DFT results

[r²SCAN+rVV10] Au1 Fr1 S1 in Cmcm, no. 63: V/N = 34.0 Å³ per atom
[r²SCAN+D4] Cs2MgBrClI2 in Immm: m_e* = 0.41 m_e
[HSE06 hybrid DFT] As2 Ba1 O8 Zr1 in P-3, no. 147: V/N = 16.2 Å³ per atom
[GFN1-xTB (tight binding)] Al1 As4 B1 Ga2 in R3m, no. 160: VRH shear modulus G = 31.82 GPa, polycrystalline Young's modulus (Hill) = 83.69 GPa, elastic stiffness coefficient c11 = 117.0 GPa, elastic stiffness coefficient c12 = 57.80 GPa, elastic stiffness coefficient c13 = 44.83 GPa, elastic stiffness coefficient c33 = 151.0 GPa